DFT results

TiSnS4 [Imma], (110) surface, 5.0 Å film / HSE06 / theoretical lowest direct bandgap: 1.581 eV
Ir<sub>2</sub>Ni, (0001)-oriented film, about 13 Å thick ({111} on the underlying cubic axes), with Ru for the outermost Ir / LDA (VWN) (remark: doubtful) / electronic DOS in a window of about ±0.2 eV centered on the Fermi energy: 1.597 states/eV per atom / largest local magnetic moment (spin contribution): 0.000 μ_B
Ga<sub>2</sub>AlInO<sub>6</sub> [R3, #146] / SevenNet-l3i5 (machine-learned potential) / volume per atom: 10.4 Å³ per atom
ZrTaC<sub>2</sub> [P4/mmm, #123], neutral antisite zirconium on the tantalum sublattice (ZrTa), 32-atom cell / PW91 / electronic DOS in a window of about ±0.4 eV centered on the Fermi energy: 0.254 states/eV per atom
LuAu<sub>2</sub>In [Fm-3m, #225], neutral indium vacancy (VIn), 32-atom cell, from the pure elements / PBEsol / energy of formation: 1.86 eV
Sn<sub>2</sub>Si<sub>3</sub>CGe<sub>4</sub>(010) surface [Imm2, #44], 7.9 Å film / PET-OMat-S (machine-learned potential) / surface energy γ: 0.84 J m⁻²
beta-trisilicon tetranitride / PBE / theoretical largest energy gap near the Fermi level: 4.237 eV / theoretical E<sub>gap</sub> (HOMO-LUMO): 4.237 eV; vs expt.: Si3N4 (amorphous): band gap 5.0 eV (stoichiometric)
alpha-PbO2-type titanium(IV) oxide(100) surface, 9.2 Å film / PBE / EA: 5.39 eV; vs expt.: TiO2 (rutile, P42/mnm): electron affinity 3.9 eV (approximate)
zinc-blende CdSe [F-43m], (110) surface, 6.6 Å film / HSE06 / EA: 3.88 eV; vs expt.: CdSe (hexagonal, P63mc): electron affinity 4.95 eV
ScHfZr<sub>2</sub>N [Cmc2<sub>1</sub>, #36] / PBE (remark: doubtful: the average over energy may be far from the value at the Fermi level itself, and can even change the other way) / electronic DOS in a window of about ±0.4 eV centered on the Fermi energy: 0.713 states/eV per atom
hexagonal close-packed palladium / PBEsol / lattice parameter a: 2.719 Å / unit cell dimension c: 4.559 Å
Ga<sub>8</sub>P<sub>3</sub>As<sub>2</sub>Sb<sub>3</sub> [Pm, #6] / PBE / lattice parameter a: 7.149 Å / b-axis length: 8.233 Å / unit cell dimension c: 7.153 Å
CdZnGeO<sub>4</sub> [Pmma, #51] / PBE+D3(BJ) / E<sub>form</sub>: -1.41 eV/atom
Pt<sub>2</sub>Al<sub>3</sub> [P-3m1, #164], neutral aluminum vacancy (VAl) (6-fold site), 30-atom cell, Al-rich / PET-OMat-S (machine-learned potential) / energy of formation: 2.05 eV
Ag<sub>2</sub>CuAl<sub>2</sub>(001) surface [Immm, #71], 13.6 Å film / revPBE+D3(BJ) (remark: doubtful) / electronic DOS in a window of about ±0.2 eV centered on the Fermi energy: 0.483 states/eV per atom
CoNiSi<sub>4</sub> [R-3m, #166], arsenic dopant on a silicon site (AsSi) (10-fold site), 25% As / PBE / electronic DOS in a window of about ±0.4 eV centered on the Fermi energy: 0.343 states/eV per atom